Calculated properties

diffusion of the Ni vacancy along the Σ5 (310)[001] symmetric tilt grain boundary in fluorite NiSi2
functional: DFT (r2SCAN)
remark: not checked against measurements
segregation energy from the same defect in bulk NiSi2 (negative if bound): -1.14 eV